DFT results

- rhombohedral MgLu2IrO6 [R-3, #148]: vdW-DF E_form -2.7 eV atom⁻¹
- rhombohedral HfTiNiW3 [R3m, #160]: PET-OMat-S (machine-learned potential) E_form 0.0 eV atom⁻¹
- monoclinic TaWCN [Pm, #6]: r2SCAN meta-GGA E_form -0.7 eV atom⁻¹
- rhombohedral Sn3Te4 [R-3m, #166]: N12 (remark: doubtful: it includes the strain energy of another functional's geometry) E_form -0.2 eV atom⁻¹